Calculated properties

Boltzmann equation in r2SCAN, with In's mass set to 300 gives Mg2InN in P6_3/mmc, No. 194 (temperature: 300, mass of: In, mass: 300.0) (remark: without scattering by electrons; metallic, and in good metals electrons carry most of the heat; the lattice part leaves out scattering by electrons, so may be too high) an orientation-averaged phonon thermal conductivity at 300 K from the Boltzmann transport equation using r²SCAN and a modified mass for one element of 7.17 W m-1 K-1, a r2SCAN Boltzmann-transport lattice thermal conductivity κ_l along the best-conducting direction at 300 K after mass substitution on one element of 9.80 W m-1 K-1, a lattice thermal conductivity along the least conductive direction at 300 K (BTE, r2SCAN, one element's atomic mass modified) of 1.92 W m-1 K-1, a lattice thermal conductivity anisotropy κ_max/κ_min at 300 K with one element's mass changed (BTE, r2SCAN) of 5.09, an isotopically pure average lattice thermal conductivity at 300 K (r2SCAN, BTE, one element's mass changed) of 7.58 W m-1 K-1 and an a-axis lattice thermal conductivity κ_lat at 300 K with mass substitution on one element (r2SCAN, phonon BTE) of 9.80 W m-1 K-1.

Boltzmann equation in r2SCAN+rVV10, with Zn's mass set to 30 predicts that ZnIn2GeAs4 in I-42m (temperature: 300, grain: 20, mass of: Zn, mass: 30.0) has an orientation-averaged phonon thermal conductivity at 300 K from the Boltzmann transport equation using r²SCAN and a modified mass for one element of 14.29 W m-1 K-1, a r2SCAN Boltzmann-transport lattice thermal conductivity κ_l along the best-conducting direction at 300 K after mass substitution on one element of 14.52 W m-1 K-1, a lattice thermal conductivity along the least conductive direction at 300 K (BTE, r2SCAN, one element's atomic mass modified) of 13.82 W m-1 K-1, a lattice thermal conductivity anisotropy κ_max/κ_min at 300 K with one element's mass changed (BTE, r2SCAN) of 1.05, an isotopically pure average lattice thermal conductivity at 300 K (r2SCAN, BTE, one element's mass changed) of 14.39 W m-1 K-1 and a r²SCAN BTE mode-averaged phonon linewidth normalized by frequency at 300 K with mass substitution on one element of 0.79 %.

Boltzmann equation in r2SCAN, with Ag's mass set to 6.9 gives chalcopyrite silver gallium telluride (temperature: 300, mass of: Ag, mass: 6.9) an orientation-averaged phonon thermal conductivity at 300 K from the Boltzmann transport equation using r²SCAN and a modified mass for one element of 4.08 W m-1 K-1, a r2SCAN Boltzmann-transport lattice thermal conductivity κ_l along the best-conducting direction at 300 K after mass substitution on one element of 4.17 W m-1 K-1, a lattice thermal conductivity along the least conductive direction at 300 K (BTE, r2SCAN, one element's atomic mass modified) of 3.89 W m-1 K-1, a lattice thermal conductivity anisotropy κ_max/κ_min at 300 K with one element's mass changed (BTE, r2SCAN) of 1.07, an isotopically pure average lattice thermal conductivity at 300 K (r2SCAN, BTE, one element's mass changed) of 4.14 W m-1 K-1 and a r²SCAN BTE mode-averaged phonon linewidth normalized by frequency at 300 K with mass substitution on one element of 2.72 %.

Boltzmann equation in r2SCAN+rVV10, with Ra's mass set to 87.6 gives Ra2MnS3 in Pnma, No. 62 (temperature: 300, mass of: Ra, mass: 87.6) (remark: without scattering by spins) an orientation-averaged phonon thermal conductivity at 300 K from the Boltzmann transport equation using r²SCAN and a modified mass for one element of 2.59 W m-1 K-1, a r2SCAN Boltzmann-transport lattice thermal conductivity κ_l along the best-conducting direction at 300 K after mass substitution on one element of 3.62 W m-1 K-1, a lattice thermal conductivity along the least conductive direction at 300 K (BTE, r2SCAN, one element's atomic mass modified) of 2.01 W m-1 K-1, a lattice thermal conductivity anisotropy κ_max/κ_min at 300 K with one element's mass changed (BTE, r2SCAN) of 1.80, an isotopically pure average lattice thermal conductivity at 300 K (r2SCAN, BTE, one element's mass changed) of 2.60 W m-1 K-1 and an a-axis lattice thermal conductivity κ_lat at 300 K with mass substitution on one element (r2SCAN, phonon BTE) of 2.15 W m-1 K-1.

Boltzmann equation in r2SCAN+rVV10, with Sn's mass set to 72.6 gives SnSeS in P21/c (temperature: 300, mass of: Sn, mass: 72.6) an orientation-averaged phonon thermal conductivity at 300 K from the Boltzmann transport equation using r²SCAN and a modified mass for one element of 1.33 W m-1 K-1, a r2SCAN Boltzmann-transport lattice thermal conductivity κ_l along the best-conducting direction at 300 K after mass substitution on one element of 1.98 W m-1 K-1, a lattice thermal conductivity along the least conductive direction at 300 K (BTE, r2SCAN, one element's atomic mass modified) of 0.83 W m-1 K-1, a lattice thermal conductivity anisotropy κ_max/κ_min at 300 K with one element's mass changed (BTE, r2SCAN) of 2.39, an isotopically pure average lattice thermal conductivity at 300 K (r2SCAN, BTE, one element's mass changed) of 1.35 W m-1 K-1 and a r²SCAN BTE mode-averaged phonon linewidth normalized by frequency at 300 K with mass substitution on one element of 1.77 %.

Boltzmann equation in r2SCAN+rVV10, with C's mass set to 36 gives Er2CTe in P6_3/mmc, No. 194 (temperature: 300, mass of: C, mass: 36.0) (remark: without scattering by electrons; metallic, and in good metals electrons carry most of the heat; the lattice part leaves out scattering by electrons, so may be too high) an orientation-averaged phonon thermal conductivity at 300 K from the Boltzmann transport equation using r²SCAN and a modified mass for one element of 4.82 W m-1 K-1, a r2SCAN Boltzmann-transport lattice thermal conductivity κ_l along the best-conducting direction at 300 K after mass substitution on one element of 4.82 W m-1 K-1, a lattice thermal conductivity along the least conductive direction at 300 K (BTE, r2SCAN, one element's atomic mass modified) of 4.80 W m-1 K-1, a lattice thermal conductivity anisotropy κ_max/κ_min at 300 K with one element's mass changed (BTE, r2SCAN) of 1.00, an isotopically pure average lattice thermal conductivity at 300 K (r2SCAN, BTE, one element's mass changed) of 4.90 W m-1 K-1 and an a-axis lattice thermal conductivity κ_lat at 300 K with mass substitution on one element (r2SCAN, phonon BTE) of 4.82 W m-1 K-1.

Boltzmann equation in r2SCAN, with Y's mass set to 45 predicts that ordered Y2Se0.5S2.5 in C2/m, No. 12 (temperature: 300, mass of: Y, mass: 45.0) has an orientation-averaged phonon thermal conductivity at 300 K from the Boltzmann transport equation using r²SCAN and a modified mass for one element of 4.95 W m-1 K-1, a r2SCAN Boltzmann-transport lattice thermal conductivity κ_l along the best-conducting direction at 300 K after mass substitution on one element of 8.41 W m-1 K-1, a lattice thermal conductivity along the least conductive direction at 300 K (BTE, r2SCAN, one element's atomic mass modified) of 2.05 W m-1 K-1, a lattice thermal conductivity anisotropy κ_max/κ_min at 300 K with one element's mass changed (BTE, r2SCAN) of 4.11, an isotopically pure average lattice thermal conductivity at 300 K (r2SCAN, BTE, one element's mass changed) of 5.00 W m-1 K-1 and a r²SCAN BTE mode-averaged phonon linewidth normalized by frequency at 300 K with mass substitution on one element of 1.27 %.

Boltzmann equation in r2SCAN, with K's mass set to 85.5 gives K2HgSnSe4 in I-42m, No. 121 (temperature: 300, mass of: K, mass: 85.5) an orientation-averaged phonon thermal conductivity at 300 K from the Boltzmann transport equation using r²SCAN and a modified mass for one element of 0.60 W m-1 K-1, a r2SCAN Boltzmann-transport lattice thermal conductivity κ_l along the best-conducting direction at 300 K after mass substitution on one element of 0.97 W m-1 K-1, a lattice thermal conductivity along the least conductive direction at 300 K (BTE, r2SCAN, one element's atomic mass modified) of 0.42 W m-1 K-1, a lattice thermal conductivity anisotropy κ_max/κ_min at 300 K with one element's mass changed (BTE, r2SCAN) of 2.33, an isotopically pure average lattice thermal conductivity at 300 K (r2SCAN, BTE, one element's mass changed) of 0.61 W m-1 K-1 and a r²SCAN BTE mode-averaged phonon linewidth normalized by frequency at 300 K with mass substitution on one element of 6.67 %.

Boltzmann equation in r2SCAN+rVV10, with Ga's mass set to 27 predicts that Ga4SnSb2Se in I-42m, No. 121 (temperature: 300, mass of: Ga, mass: 27.0) has an orientation-averaged phonon thermal conductivity at 300 K from the Boltzmann transport equation using r²SCAN and a modified mass for one element of 16.53 W m-1 K-1, a r2SCAN Boltzmann-transport lattice thermal conductivity κ_l along the best-conducting direction at 300 K after mass substitution on one element of 17.60 W m-1 K-1, a lattice thermal conductivity along the least conductive direction at 300 K (BTE, r2SCAN, one element's atomic mass modified) of 14.40 W m-1 K-1, a lattice thermal conductivity anisotropy κ_max/κ_min at 300 K with one element's mass changed (BTE, r2SCAN) of 1.22, an isotopically pure average lattice thermal conductivity at 300 K (r2SCAN, BTE, one element's mass changed) of 17.05 W m-1 K-1 and a r²SCAN BTE mode-averaged phonon linewidth normalized by frequency at 300 K with mass substitution on one element of 0.64 %.

Boltzmann equation in r2SCAN+rVV10, with Co's mass set to 112.4 predicts that defect chalcopyrite cobalt thiogallate (temperature: 300, mass of: Co, mass: 112.4) (remark: without scattering by spins) has an orientation-averaged phonon thermal conductivity at 300 K from the Boltzmann transport equation using r²SCAN and a modified mass for one element of 16.26 W m-1 K-1, a r2SCAN Boltzmann-transport lattice thermal conductivity κ_l along the best-conducting direction at 300 K after mass substitution on one element of 18.22 W m-1 K-1, a lattice thermal conductivity along the least conductive direction at 300 K (BTE, r2SCAN, one element's atomic mass modified) of 15.28 W m-1 K-1, a lattice thermal conductivity anisotropy κ_max/κ_min at 300 K with one element's mass changed (BTE, r2SCAN) of 1.19, an isotopically pure average lattice thermal conductivity at 300 K (r2SCAN, BTE, one element's mass changed) of 16.46 W m-1 K-1 and an a-axis lattice thermal conductivity κ_lat at 300 K with mass substitution on one element (r2SCAN, phonon BTE) of 15.28 W m-1 K-1.

Boltzmann equation in r2SCAN, with Ca's mass set to 87.6 predicts that Ca3Al3NbSi2O14 in P321 (temperature: 300, mass of: Ca, mass: 87.6) has an orientation-averaged phonon thermal conductivity at 300 K from the Boltzmann transport equation using r²SCAN and a modified mass for one element of 1.65 W m-1 K-1, a r2SCAN Boltzmann-transport lattice thermal conductivity κ_l along the best-conducting direction at 300 K after mass substitution on one element of 1.86 W m-1 K-1, a lattice thermal conductivity along the least conductive direction at 300 K (BTE, r2SCAN, one element's atomic mass modified) of 1.54 W m-1 K-1, a lattice thermal conductivity anisotropy κ_max/κ_min at 300 K with one element's mass changed (BTE, r2SCAN) of 1.21, an isotopically pure average lattice thermal conductivity at 300 K (r2SCAN, BTE, one element's mass changed) of 1.66 W m-1 K-1 and a r²SCAN BTE mode-averaged phonon linewidth normalized by frequency at 300 K with mass substitution on one element of 3.60 %.

Boltzmann equation in r2SCAN+rVV10, with Hg's mass set to 24.3 predicts that MgHgSn2P4 in I-4, No. 82 (temperature: 300, mass of: Hg, mass: 24.3) has an orientation-averaged phonon thermal conductivity at 300 K from the Boltzmann transport equation using r²SCAN and a modified mass for one element of 11.17 W m-1 K-1, a r2SCAN Boltzmann-transport lattice thermal conductivity κ_l along the best-conducting direction at 300 K after mass substitution on one element of 11.33 W m-1 K-1, a lattice thermal conductivity along the least conductive direction at 300 K (BTE, r2SCAN, one element's atomic mass modified) of 11.10 W m-1 K-1, a lattice thermal conductivity anisotropy κ_max/κ_min at 300 K with one element's mass changed (BTE, r2SCAN) of 1.02, an isotopically pure average lattice thermal conductivity at 300 K (r2SCAN, BTE, one element's mass changed) of 11.55 W m-1 K-1 and a r²SCAN BTE mode-averaged phonon linewidth normalized by frequency at 300 K with mass substitution on one element of 1.51 %.

Boltzmann equation in r2SCAN, with P's mass set to 9 gives ZnGeAsP in I212121 (temperature: 300, mass of: P, mass: 9.0) an orientation-averaged phonon thermal conductivity at 300 K from the Boltzmann transport equation using r²SCAN and a modified mass for one element of 22.48 W m-1 K-1, a r2SCAN Boltzmann-transport lattice thermal conductivity κ_l along the best-conducting direction at 300 K after mass substitution on one element of 23.38 W m-1 K-1, a lattice thermal conductivity along the least conductive direction at 300 K (BTE, r2SCAN, one element's atomic mass modified) of 21.81 W m-1 K-1, a lattice thermal conductivity anisotropy κ_max/κ_min at 300 K with one element's mass changed (BTE, r2SCAN) of 1.07, an isotopically pure average lattice thermal conductivity at 300 K (r2SCAN, BTE, one element's mass changed) of 23.72 W m-1 K-1 and a r²SCAN BTE mode-averaged phonon linewidth normalized by frequency at 300 K with mass substitution on one element of 0.50 %.

Boltzmann equation in r2SCAN, with Ba's mass set to 87.6 gives Ba3Ga2N4 in Pnna, No. 52 (temperature: 300, mass of: Ba, mass: 87.6) an orientation-averaged phonon thermal conductivity at 300 K from the Boltzmann transport equation using r²SCAN and a modified mass for one element of 2.23 W m-1 K-1, a r2SCAN Boltzmann-transport lattice thermal conductivity κ_l along the best-conducting direction at 300 K after mass substitution on one element of 2.99 W m-1 K-1, a lattice thermal conductivity along the least conductive direction at 300 K (BTE, r2SCAN, one element's atomic mass modified) of 1.71 W m-1 K-1, a lattice thermal conductivity anisotropy κ_max/κ_min at 300 K with one element's mass changed (BTE, r2SCAN) of 1.74, an isotopically pure average lattice thermal conductivity at 300 K (r2SCAN, BTE, one element's mass changed) of 2.26 W m-1 K-1 and a r²SCAN BTE mode-averaged phonon linewidth normalized by frequency at 300 K with mass substitution on one element of 2.56 %.

Boltzmann equation in r2SCAN, with Ge's mass set to 28.1 predicts that Zn2Ge2AsP3 in C2, No. 5 (temperature: 300, mass of: Ge, mass: 28.1) has an orientation-averaged phonon thermal conductivity at 300 K from the Boltzmann transport equation using r²SCAN and a modified mass for one element of 22.17 W m-1 K-1, a r2SCAN Boltzmann-transport lattice thermal conductivity κ_l along the best-conducting direction at 300 K after mass substitution on one element of 24.68 W m-1 K-1, a lattice thermal conductivity along the least conductive direction at 300 K (BTE, r2SCAN, one element's atomic mass modified) of 19.50 W m-1 K-1, a lattice thermal conductivity anisotropy κ_max/κ_min at 300 K with one element's mass changed (BTE, r2SCAN) of 1.27, an isotopically pure average lattice thermal conductivity at 300 K (r2SCAN, BTE, one element's mass changed) of 22.94 W m-1 K-1 and a r²SCAN BTE mode-averaged phonon linewidth normalized by frequency at 300 K with mass substitution on one element of 0.76 %.

Boltzmann equation in r2SCAN, with Zn's mass set to 24.3 gives Mg2ZnO3 in Immm (temperature: 300, mass of: Zn, mass: 24.3) an orientation-averaged phonon thermal conductivity at 300 K from the Boltzmann transport equation using r²SCAN and a modified mass for one element of 29.51 W m-1 K-1, a r2SCAN Boltzmann-transport lattice thermal conductivity κ_l along the best-conducting direction at 300 K after mass substitution on one element of 32.34 W m-1 K-1, a lattice thermal conductivity along the least conductive direction at 300 K (BTE, r2SCAN, one element's atomic mass modified) of 27.25 W m-1 K-1, a lattice thermal conductivity anisotropy κ_max/κ_min at 300 K with one element's mass changed (BTE, r2SCAN) of 1.19, an isotopically pure average lattice thermal conductivity at 300 K (r2SCAN, BTE, one element's mass changed) of 30.88 W m-1 K-1 and a r²SCAN BTE mode-averaged phonon linewidth normalized by frequency at 300 K with mass substitution on one element of 1.25 %.

Boltzmann equation in r2SCAN+rVV10, with Cd's mass set to 300 predicts that CdInSbTe in R3m (temperature: 300, mass of: Cd, mass: 300.0) has an orientation-averaged phonon thermal conductivity at 300 K from the Boltzmann transport equation using r²SCAN and a modified mass for one element of 4.19 W m-1 K-1, a r2SCAN Boltzmann-transport lattice thermal conductivity κ_l along the best-conducting direction at 300 K after mass substitution on one element of 4.61 W m-1 K-1, a lattice thermal conductivity along the least conductive direction at 300 K (BTE, r2SCAN, one element's atomic mass modified) of 3.36 W m-1 K-1, a lattice thermal conductivity anisotropy κ_max/κ_min at 300 K with one element's mass changed (BTE, r2SCAN) of 1.37, an isotopically pure average lattice thermal conductivity at 300 K (r2SCAN, BTE, one element's mass changed) of 4.26 W m-1 K-1 and a r²SCAN BTE mode-averaged phonon linewidth normalized by frequency at 300 K with mass substitution on one element of 1.50 %.

Boltzmann equation in r2SCAN, with Au's mass set to 64 gives KAuSe in Cmcm, No. 63 (temperature: 300, mass of: Au, mass: 64.0) an orientation-averaged phonon thermal conductivity at 300 K from the Boltzmann transport equation using r²SCAN and a modified mass for one element of 0.83 W m-1 K-1, a r2SCAN Boltzmann-transport lattice thermal conductivity κ_l along the best-conducting direction at 300 K after mass substitution on one element of 1.40 W m-1 K-1, a lattice thermal conductivity along the least conductive direction at 300 K (BTE, r2SCAN, one element's atomic mass modified) of 0.50 W m-1 K-1, a lattice thermal conductivity anisotropy κ_max/κ_min at 300 K with one element's mass changed (BTE, r2SCAN) of 2.81, an isotopically pure average lattice thermal conductivity at 300 K (r2SCAN, BTE, one element's mass changed) of 0.83 W m-1 K-1 and a r²SCAN BTE mode-averaged phonon linewidth normalized by frequency at 300 K with mass substitution on one element of 7.82 %.

Boltzmann equation in r2SCAN, with Mg's mass set to 65.4 gives ordered Mg0.25Zn0.75Te in I-42m, No. 121 (temperature: 300, mass of: Mg, mass: 65.4) an orientation-averaged phonon thermal conductivity at 300 K from the Boltzmann transport equation using r²SCAN and a modified mass for one element of 11.74 W m-1 K-1, a r2SCAN Boltzmann-transport lattice thermal conductivity κ_l along the best-conducting direction at 300 K after mass substitution on one element of 11.91 W m-1 K-1, a lattice thermal conductivity along the least conductive direction at 300 K (BTE, r2SCAN, one element's atomic mass modified) of 11.41 W m-1 K-1, a lattice thermal conductivity anisotropy κ_max/κ_min at 300 K with one element's mass changed (BTE, r2SCAN) of 1.04, an isotopically pure average lattice thermal conductivity at 300 K (r2SCAN, BTE, one element's mass changed) of 12.05 W m-1 K-1 and a r²SCAN BTE mode-averaged phonon linewidth normalized by frequency at 300 K with mass substitution on one element of 1.03 %.

Boltzmann equation in r2SCAN, with Sc's mass set to 300 predicts that ScSe2 in C2/m (temperature: 300, mass of: Sc, mass: 300.0) has an orientation-averaged phonon thermal conductivity at 300 K from the Boltzmann transport equation using r²SCAN and a modified mass for one element of 4.09 W m-1 K-1, a r2SCAN Boltzmann-transport lattice thermal conductivity κ_l along the best-conducting direction at 300 K after mass substitution on one element of 5.37 W m-1 K-1, a lattice thermal conductivity along the least conductive direction at 300 K (BTE, r2SCAN, one element's atomic mass modified) of 1.88 W m-1 K-1, a lattice thermal conductivity anisotropy κ_max/κ_min at 300 K with one element's mass changed (BTE, r2SCAN) of 2.86, an isotopically pure average lattice thermal conductivity at 300 K (r2SCAN, BTE, one element's mass changed) of 4.13 W m-1 K-1 and a r²SCAN BTE mode-averaged phonon linewidth normalized by frequency at 300 K with mass substitution on one element of 1.65 %.

Boltzmann equation in r2SCAN+rVV10, with S's mass set to 79 predicts that orthorhombic germanium monosulfide in Pnma, No. 62 (temperature: 300, mass of: S, mass: 79.0) has an orientation-averaged phonon thermal conductivity at 300 K from the Boltzmann transport equation using r²SCAN and a modified mass for one element of 5.40 W m-1 K-1, a r2SCAN Boltzmann-transport lattice thermal conductivity κ_l along the best-conducting direction at 300 K after mass substitution on one element of 10.51 W m-1 K-1, a lattice thermal conductivity along the least conductive direction at 300 K (BTE, r2SCAN, one element's atomic mass modified) of 1.60 W m-1 K-1, a lattice thermal conductivity anisotropy κ_max/κ_min at 300 K with one element's mass changed (BTE, r2SCAN) of 6.58, an isotopically pure average lattice thermal conductivity at 300 K (r2SCAN, BTE, one element's mass changed) of 5.55 W m-1 K-1 and a r²SCAN BTE mode-averaged phonon linewidth normalized by frequency at 300 K with mass substitution on one element of 1.10 %.

Boltzmann equation in r2SCAN+rVV10, with Ga's mass set to 27 predicts that CuZn2GaTe4 in I-42m, No. 121 (temperature: 300, mass of: Ga, mass: 27.0) has an orientation-averaged phonon thermal conductivity at 300 K from the Boltzmann transport equation using r²SCAN and a modified mass for one element of 12.67 W m-1 K-1, a r2SCAN Boltzmann-transport lattice thermal conductivity κ_l along the best-conducting direction at 300 K after mass substitution on one element of 12.70 W m-1 K-1, a lattice thermal conductivity along the least conductive direction at 300 K (BTE, r2SCAN, one element's atomic mass modified) of 12.62 W m-1 K-1, a lattice thermal conductivity anisotropy κ_max/κ_min at 300 K with one element's mass changed (BTE, r2SCAN) of 1.01, an isotopically pure average lattice thermal conductivity at 300 K (r2SCAN, BTE, one element's mass changed) of 13.08 W m-1 K-1 and a r²SCAN BTE mode-averaged phonon linewidth normalized by frequency at 300 K with mass substitution on one element of 0.99 %.

Boltzmann equation in r2SCAN, with Ga's mass set to 114.8 gives Gd3GaO6 in R-3, No. 148 (temperature: 300, mass of: Ga, mass: 114.8) (remark: without scattering by spins) an orientation-averaged phonon thermal conductivity at 300 K from the Boltzmann transport equation using r²SCAN and a modified mass for one element of 6.01 W m-1 K-1, a r2SCAN Boltzmann-transport lattice thermal conductivity κ_l along the best-conducting direction at 300 K after mass substitution on one element of 6.32 W m-1 K-1, a lattice thermal conductivity along the least conductive direction at 300 K (BTE, r2SCAN, one element's atomic mass modified) of 5.40 W m-1 K-1, a lattice thermal conductivity anisotropy κ_max/κ_min at 300 K with one element's mass changed (BTE, r2SCAN) of 1.17, an isotopically pure average lattice thermal conductivity at 300 K (r2SCAN, BTE, one element's mass changed) of 6.04 W m-1 K-1 and an a-axis lattice thermal conductivity κ_lat at 300 K with mass substitution on one element (r2SCAN, phonon BTE) of 6.32 W m-1 K-1.

Boltzmann equation in r2SCAN+rVV10, with Cd's mass set to 65.4 predicts that chalcopyrite CdSiSb2 (temperature: 300, mass of: Cd, mass: 65.4) has an orientation-averaged phonon thermal conductivity at 300 K from the Boltzmann transport equation using r²SCAN and a modified mass for one element of 8.05 W m-1 K-1, a r2SCAN Boltzmann-transport lattice thermal conductivity κ_l along the best-conducting direction at 300 K after mass substitution on one element of 8.32 W m-1 K-1, a lattice thermal conductivity along the least conductive direction at 300 K (BTE, r2SCAN, one element's atomic mass modified) of 7.53 W m-1 K-1, a lattice thermal conductivity anisotropy κ_max/κ_min at 300 K with one element's mass changed (BTE, r2SCAN) of 1.10, an isotopically pure average lattice thermal conductivity at 300 K (r2SCAN, BTE, one element's mass changed) of 8.16 W m-1 K-1 and a r²SCAN BTE mode-averaged phonon linewidth normalized by frequency at 300 K with mass substitution on one element of 0.85 %.